{"compound": "tetragonal Cu2NiAl", "space_group": "P4/mmm", "method": "r²SCAN", "single-crystal elastic constant C11 [GPa]": 205, "single-crystal elastic constant C12 [GPa]": 172, "single-crystal elastic constant C13 [GPa]": 136, "single-crystal elastic constant C33 [GPa]": 224, "single-crystal elastic constant C44 [GPa]": 93.9, "single-crystal elastic constant C66 [GPa]": 124}
{"compound": "tetragonal BaAu2GaGe", "space_group": "I-4m2", "method": "r²SCAN", "single-crystal elastic constant C11 [GPa]": 113, "single-crystal elastic constant C12 [GPa]": 32.5, "single-crystal elastic constant C13 [GPa]": 53.6, "single-crystal elastic constant C33 [GPa]": 87.9, "single-crystal elastic constant C44 [GPa]": 34.2, "single-crystal elastic constant C66 [GPa]": 13.1}
{"compound": "rhombohedral ordered BaMg1.5Zn0.5", "space_group": "R-3m", "method": "r²SCAN", "single-crystal elastic constant C11 [GPa]": 39.1, "single-crystal elastic constant C12 [GPa]": 17.1, "single-crystal elastic constant C13 [GPa]": 17.8, "single-crystal elastic constant C33 [GPa]": 34.7, "single-crystal elastic constant C44 [GPa]": 12.5, "single-crystal elastic constant C14 [GPa]": -0.5}
{"compound": "hexagonal LaCuGe", "space_group": "P63/mmc", "method": "r²SCAN", "single-crystal elastic constant C11 [GPa]": 166, "single-crystal elastic constant C12 [GPa]": 45.2, "single-crystal elastic constant C13 [GPa]": 57.2, "single-crystal elastic constant C33 [GPa]": 108, "single-crystal elastic constant C44 [GPa]": 48.0}
{"compound": "orthorhombic YSc2RhIn3Ge2", "space_group": "Amm2", "method": "r²SCAN", "single-crystal elastic constant C44 [GPa]": 49.0, "single-crystal elastic constant C55 [GPa]": 72.3, "single-crystal elastic constant C66 [GPa]": 69.0}
{"compound": "monoclinic NiPt3B2", "space_group": "Pm", "method": "r²SCAN", "single-crystal elastic constant C44 [GPa]": 63.3, "single-crystal elastic constant C55 [GPa]": 122, "single-crystal elastic constant C66 [GPa]": 74.2, "single-crystal elastic constant C15 [GPa]": -5.4, "single-crystal elastic constant C25 [GPa]": -3.5, "single-crystal elastic constant C35 [GPa]": -20.9}
{"compound": "BaLaAuTe3", "space_group": "Cmcm", "method": "r2SCAN+rVV10", "single-crystal elastic constant C11 [GPa]": 79.3, "single-crystal elastic constant C12 [GPa]": 31.0, "single-crystal elastic constant C13 [GPa]": 17.0, "single-crystal elastic constant C22 [GPa]": 53.4, "single-crystal elastic constant C23 [GPa]": 26.8, "single-crystal elastic constant C33 [GPa]": 70.3}
{"compound": "tetragonal Y2Cu4ZnGe3", "space_group": "P-4m2", "method": "r²SCAN", "single-crystal elastic constant C11 [GPa]": 196, "single-crystal elastic constant C12 [GPa]": 47.0, "single-crystal elastic constant C13 [GPa]": 86.6, "single-crystal elastic constant C33 [GPa]": 167, "single-crystal elastic constant C44 [GPa]": 61.2, "single-crystal elastic constant C66 [GPa]": 51.9}
{"compound": "cubic NbMo3", "space_group": "Fm-3m", "method": "r²SCAN", "single-crystal elastic constant C11 [GPa]": 452, "single-crystal elastic constant C12 [GPa]": 148, "single-crystal elastic constant C44 [GPa]": 83.8}
{"compound": "rhombohedral MnAl2TiO6", "space_group": "R3", "method": "r2SCAN+U", "single-crystal elastic constant C15 [GPa]": 5.2}
{"compound": "triclinic C9H4OF4", "space_group": "P1", "method": "r2SCAN+rVV10", "single-crystal elastic constant C24 [GPa]": 4.3, "single-crystal elastic constant C25 [GPa]": 0.0, "single-crystal elastic constant C26 [GPa]": -6.2, "single-crystal elastic constant C34 [GPa]": 7.2, "single-crystal elastic constant C35 [GPa]": 8.9, "single-crystal elastic constant C36 [GPa]": 2.1}
{"compound": "triclinic C26H36N2O2", "space_group": "P-1", "method": "r2SCAN+rVV10", "single-crystal elastic constant C45 [GPa]": -4.0, "single-crystal elastic constant C46 [GPa]": 1.8, "single-crystal elastic constant C56 [GPa]": -0.5}
{"compound": "triclinic C13H14AgClN2O4S2", "space_group": "P-1", "method": "r2SCAN+rVV10", "single-crystal elastic constant C45 [GPa]": -0.9, "single-crystal elastic constant C46 [GPa]": -2.2, "single-crystal elastic constant C56 [GPa]": 2.3}
{"compound": "triclinic C5H8NO8PSr2", "space_group": "P-1", "method": "r2SCAN+rVV10", "single-crystal elastic constant C11 [GPa]": 94.8, "single-crystal elastic constant C12 [GPa]": 28.0, "single-crystal elastic constant C13 [GPa]": 14.1, "single-crystal elastic constant C22 [GPa]": 87.8, "single-crystal elastic constant C23 [GPa]": 18.6, "single-crystal elastic constant C33 [GPa]": 37.8}
{"compound": "orthorhombic Hf2TiNi4Si4", "space_group": "Immm", "method": "r²SCAN", "single-crystal elastic constant C44 [GPa]": 113, "single-crystal elastic constant C55 [GPa]": 111, "single-crystal elastic constant C66 [GPa]": 136}
{"compound": "Ag3(PF6)Br2", "space_group": "C2/m", "method": "r²SCAN", "single-crystal elastic constant C46 [GPa]": 0.9}